r2SCAN+rVV10 run on w-Al0.67Sc0.33N(0001) capacitor (Rh(110) electrodes, shorted, V = 0), 8 cation planes thick, ordered alloy with zigzag chains of the rarer cation, fcc Rh strained to fit the film, abrupt single-domain model, at the interface that the polarization points toward (remark: not checked against measurements; the electrode is strained by up to 5.0%) finished: interface distance d from the film's terminal cations to the electrode's first atomic layer = 1.90 Å, out-of-plane buckling of the electrode's atomic layer adjacent to the film = 0.16 Å, electrode Bader charge (half nearest the interface) = -4.55 e/nm², mean Bader charge on the outermost nitrogen atoms of the film = -2.14 e, height of the film's outermost N atom relative to its last cation plane = -0.39 Å
r2SCAN+rVV10 run on a shorted capacitor of tetragonal (P4mm) PbZr0.5Ti0.5O3 (001) between SrO-ended SrMoO3(001) electrodes, 17 cation planes thick, ending in (Zr,Ti)O2, ordered alloy, cubic perovskite SrMoO3 strained to fit the film, abrupt single-domain model, at the interface that the polarization points away from (remark: not checked against measurements) finished: interface distance d from the film's terminal cations to the electrode's first atomic layer = 2.13 Å, out-of-plane buckling of the electrode's atomic layer adjacent to the film = 0.36 Å, electrode Bader charge (half nearest the interface) = 2.99 e/nm², mean Bader charge on the outermost oxygen atoms of the film = -1.34 e, height of the film's outermost O atom relative to its last cation plane = 0.33 Å